crystal	symmetry	method	result
MnTa3(PO4)6	P1	hybrid DFT (HSE06)	sizes of the largest moments within atomic spheres (Mn) 3.34 μB
KCeMo2O8	P-3m1, No. 164	hybrid DFT (HSE06)	sizes of the largest moments within atomic spheres (Ce) 0.94 μB
K3Ce3MgSe8	R-3m, No. 166	hybrid DFT (HSE06)	sizes of the largest moments within atomic spheres (Ce) 0.98 μB
RuOF2	P2_1, No. 4	hybrid DFT (HSE06)	sizes of the largest moments within atomic spheres (Ru) 0.91 μB
Ti5Se8	C2/m, No. 12	hybrid DFT (HSE06)	sizes of the largest moments within atomic spheres (Ti) 0.63 μB
CsSrMn2Cl8	P-3, No. 147	hybrid DFT (HSE06)	sizes of the largest moments within atomic spheres (Mn) 4.03 μB
CuPaBO5	C2/c, No. 15	hybrid DFT (HSE06)	sizes of the largest moments within atomic spheres (Cu) 0.74 μB; sizes of the largest moments within atomic spheres (O) 0.10 μB
Cs2VH4F10	P2_1/c, No. 14	hybrid DFT (HSE06)	sizes of the largest moments within atomic spheres (V) 0.77 μB
CuH2P2O7	C2/c, No. 15	hybrid DFT (HSE06)	sizes of the largest moments within atomic spheres (Cu) 0.78 μB
Sr3LaTi4O12	Amm2	hybrid DFT (HSE06)	sizes of the largest moments within atomic spheres (Ti) 0.18 μB
WOF3	C2/m, No. 12	hybrid DFT (HSE06)	sizes of the largest moments within atomic spheres (W) 0.37 μB; sizes of the largest moments within atomic spheres (O) 0.16 μB
NiMn5Cl12	C2/m, No. 12	hybrid DFT (HSE06)	sizes of the largest moments within atomic spheres (Mn) 4.50 μB; sizes of the largest moments within atomic spheres (Ni) 1.70 μB